Relaxed structures from a DFT study of interstitial H in amorphous In-W-Zn oxide (In:W:Zn = 3:1:2)

They can include metastable forms and reference structures, such as a clean host or a free molecule. Learned potentials proposed many of the starting structures, and made any amorphous part.

A periodic cell (HIn30O95W10Zn20, charge -1), relaxed in HSE06:
156
Lattice="12.5605 0 0 0 12.5605 0 0 0 12.5605" pbc="T T T"
Zn 4.72 4.783 0.046
O 11.364 7.393 0.185
In 5.188 10.434 0.185
In 1.523 4.875 0.453
O 5.051 1.299 0.558
Zn 2.71 8.111 0.61
O 1.011 9.224 0.589
O 6.661 11.825 0.58
O 2.396 0.298 0.733
In 10.802 4.723 0.839
O 6.524 4.373 0.936
O 12.066 0.475 0.981
In 8.043 2.922 0.988
O 9.829 11.762 1.179
W 11.897 8.668 1.318
In 3.277 2.163 1.421
Zn 5.727 7.638 1.377
O 4.296 8.982 1.441
O 3.595 4.246 1.522
O 2.179 6.542 1.463
O 7.528 6.993 1.618
O 10.11 2.929 1.838
O 7.548 1.186 1.928
W 5.953 0.31 2.036
O 0.274 4.022 2.029
O 10.205 9.005 2.039
O 4.821 11.38 2.227
In 1.218 12.006 2.175
O 9.972 5.695 2.434
Zn 10.981 1.318 2.477
O 12.222 10.524 2.55
O 12.446 7.603 2.579
O 4.775 1.517 2.921
O 5.127 6.564 2.887
In 6.524 5.038 2.983
In 8.96 7.541 3.032
O 2.343 10.361 3.049
In 3.26 5.762 3.054
O 7.77 3.41 3.225
In 10.115 10.869 3.22
O 2.35 2.758 3.484
O 5.943 9.231 3.533
W 4.062 9.785 3.486
O 9.879 0.318 3.681
In 9.726 4.061 3.698
O 12.38 1.999 3.832
W 0.644 3.625 3.753
O 6.735 12.363 3.759
O 1.503 5.348 4.041
O 3.532 8.259 4.136
O 8.713 9.564 4.155
O 7.522 6.347 4.347
In 8.173 1.352 4.354
O 11.672 4.528 4.413
O 4.702 4.586 4.428
In 12.248 6.587 4.463
Zn 5.864 7.533 4.517
Zn 7.053 10.537 4.457
In 1.723 0.735 4.623
In 4.323 2.613 4.602
In 0.607 10.199 4.585
O 10.227 7.169 4.786
O 4.322 10.848 4.892
O 0.66 8.265 5.077
O 11.101 10.54 5.154
O 9.409 2.82 5.308
O 6.288 2.267 5.517
O 3.463 1.199 5.781
O 1.157 3.365 5.797
O 0.616 11.998 5.845
Zn 8.645 6.247 5.893
In 9.938 8.971 5.957
O 8.475 0.137 6.203
Zn 4.768 5.39 6.225
Zn 4.624 12.143 6.258
O 5.302 7.308 6.399
Zn 11.203 12.048 6.444
O 2.094 10.156 6.529
O 6.867 10.508 6.504
O 0.151 5.887 6.617
O 2.812 5.387 6.722
O 8.356 7.921 6.799
Zn 0.76 7.969 6.923
In 10.027 3.109 7.247
W 1.341 4.519 7.206
O 6.177 0.357 7.333
W 6.335 2.206 7.348
O 5.739 4.114 7.322
O 9.385 5.209 7.33
O 11.361 8.163 7.362
O 9.599 10.71 7.409
W 8.053 11.584 7.522
O 10.903 1.006 7.633
Zn 3.816 7.719 7.616
In 6.625 8.611 7.628
Zn 11.059 6.263 7.72
W 1.546 11.322 7.736
O 12.01 3.603 7.803
O 1.418 0.6 7.92
O 7.94 2.51 7.92
O 3.606 11.974 7.895
O 2.076 7.856 8.189
O 12.414 10.863 8.184
Zn 3.22 1.389 8.323
Zn 0.032 1.801 8.349
O 2.351 3.249 8.254
O 4.827 9.121 8.737
O 5.141 2.204 8.783
Zn 11.526 9.305 8.895
O 0.9 5.202 9.038
O 7.522 10.105 8.965
O 8.304 0.011 9.081
Zn 8.577 6.059 9.059
O 4.346 6.337 9.143
In 5.468 4.652 9.345
Zn 10.043 0.944 9.373
O 7.229 7.577 9.406
O 2.141 10.653 9.381
O 10.019 2.918 9.558
In 4.317 10.965 9.567
O 10.538 5.997 9.653
O 9.857 8.918 9.834
In 11.718 4.179 9.986
In 1.817 6.903 9.965
O 7.371 4.902 10.142
O 0.381 2.385 10.226
O 0.141 8.356 10.261
O 3.054 1.351 10.385
In 2.403 3.484 10.371
In 4.969 7.764 10.513
W 8.164 9.049 10.489
O 5.662 12.206 10.529
Zn 8.45 3.327 10.569
Zn 11.011 7.433 10.859
In 5.107 1.602 11.018
O 4.619 3.662 10.973
O 10.146 0.138 11.166
O 2.463 5.378 11.232
O 2.938 8.294 11.197
In 1.333 9.899 11.159
In 7.658 12.385 11.222
O 6.167 9.251 11.347
O 7.447 1.897 11.511
O 8.45 10.516 11.472
O 0.285 11.773 11.456
In 1.281 1.027 11.613
O 8.518 7.643 11.598
O 3.411 10.954 11.74
O 12.186 4.807 11.949
O 5.487 6.554 12.176
H 3.142 11.773 12.238
O 9.033 4.368 12.273
In 7.557 5.925 12.311
O 11.25 10.056 12.367
O 1.952 2.858 12.462
W 11.053 11.83 12.47

A periodic cell (In30O95W10Zn20), relaxed in r2SCAN:
155
Lattice="12.5605 0 0 0 12.5605 0 0 0 12.5605" pbc="T T T"
In 5.07 10.565 0.024
Zn 4.727 4.76 0.067
O 11.444 7.351 0.091
In 1.591 4.841 0.432
O 5.057 1.271 0.589
Zn 2.786 8.073 0.599
O 6.669 11.788 0.597
O 1.087 9.292 0.672
In 10.831 4.674 0.833
O 6.529 4.344 0.894
O 2.301 0.408 0.994
In 8.065 2.892 1.003
O 11.958 0.357 1.099
O 9.67 11.67 1.177
Zn 5.758 7.723 1.292
W 11.865 8.598 1.297
O 4.304 9.065 1.372
In 3.294 2.16 1.549
O 2.15 6.552 1.452
In 1.213 11.369 1.477
O 3.598 4.266 1.581
O 7.528 6.968 1.595
O 10.159 2.896 1.889
W 5.985 0.285 2.041
O 7.608 1.155 1.99
O 0.342 3.911 1.98
O 10.19 8.916 2.008
O 4.783 11.402 2.256
O 10.032 5.691 2.436
O 12.429 7.5 2.541
O 12.176 10.429 2.522
Zn 11.065 1.313 2.595
O 5.158 6.656 2.832
In 6.521 5.082 2.92
O 4.868 1.542 2.962
In 8.946 7.498 3.043
In 3.289 5.876 3.06
O 2.313 10.626 3.122
O 7.756 3.438 3.204
In 10.102 10.839 3.223
W 4.069 9.876 3.455
O 2.411 2.613 3.646
O 5.906 9.266 3.576
O 9.926 0.281 3.728
W 0.671 3.606 3.716
In 9.696 4.07 3.705
O 6.748 12.311 3.789
O 12.525 1.896 3.888
O 3.418 8.305 3.929
O 1.569 5.252 4.037
O 8.722 9.519 4.16
In 8.189 1.32 4.35
O 7.522 6.357 4.35
O 11.706 4.446 4.38
O 4.745 4.67 4.412
In 12.229 6.554 4.456
Zn 5.875 7.543 4.5
In 0.652 10.196 4.49
Zn 7.083 10.519 4.486
In 4.443 2.673 4.612
O 10.224 7.118 4.804
O 0.669 8.236 5.006
O 4.29 10.824 4.956
O 11.141 10.52 5.145
O 9.456 2.786 5.293
In 1.632 1.268 5.407
O 6.404 2.255 5.497
O 0.722 12.027 5.594
O 1.159 3.289 5.853
Zn 8.629 6.206 5.9
O 3.683 1.353 6.003
In 9.963 8.944 5.968
O 8.515 0.119 6.215
Zn 4.783 5.414 6.233
Zn 4.73 12.119 6.271
O 5.291 7.334 6.362
Zn 11.169 12.018 6.408
O 1.994 10.058 6.484
O 6.855 10.503 6.504
O 0.13 5.846 6.554
O 2.816 5.399 6.702
O 8.378 7.883 6.823
Zn 0.807 8.033 6.864
In 10.062 3.091 7.244
W 6.38 2.211 7.342
O 5.761 4.107 7.281
W 1.345 4.553 7.256
O 9.411 5.191 7.322
O 6.209 0.346 7.367
O 11.423 8.172 7.359
O 9.609 10.662 7.404
W 8.067 11.565 7.542
O 1.442 0.708 7.627
O 10.947 0.986 7.607
Zn 3.831 7.712 7.609
In 6.633 8.601 7.628
W 1.531 11.336 7.613
Zn 11.07 6.282 7.71
O 3.574 11.943 7.834
O 7.987 2.507 7.931
O 12.046 3.567 7.853
O 12.333 10.989 8.006
Zn 3.319 1.414 8.246
O 2.084 7.835 8.158
O 2.399 3.258 8.252
Zn 0.043 1.748 8.436
O 4.824 9.122 8.73
O 5.21 2.232 8.817
Zn 11.555 9.385 8.857
O 0.899 5.225 9.008
Zn 8.598 6.051 9.049
O 7.534 10.099 8.976
O 8.353 0.003 9.098
O 4.367 6.323 9.105
O 1.98 10.674 9.246
In 5.485 4.623 9.341
Zn 10.087 0.913 9.363
O 7.233 7.55 9.413
O 10.044 2.874 9.57
O 10.571 5.974 9.631
In 4.269 10.986 9.554
O 9.884 8.92 9.79
In 11.731 4.132 10.011
In 1.833 6.897 9.95
O 7.406 4.876 10.135
O 0.162 8.408 10.223
O 3.127 1.284 10.299
O 0.449 2.302 10.257
In 2.474 3.428 10.37
In 5.02 7.76 10.491
W 8.18 9.034 10.507
Zn 8.47 3.293 10.567
O 5.705 12.163 10.564
Zn 11.006 7.467 10.782
In 5.155 1.577 11.041
O 4.652 3.643 11
In 1.468 9.861 11.124
O 10.223 0.138 11.164
O 2.484 5.349 11.189
O 2.959 8.207 11.197
In 7.7 12.36 11.236
O 6.256 9.214 11.395
O 7.477 1.875 11.538
O 8.541 10.51 11.476
O 3.373 10.901 11.482
In 1.489 0.934 11.641
O 8.616 7.596 11.575
O 0.44 11.687 11.735
O 12.238 4.745 11.953
O 5.49 6.538 12.165
O 9.066 4.326 12.27
In 7.573 5.898 12.268
O 2.094 2.827 12.436
O 11.258 10.017 12.396
W 10.97 11.794 12.548
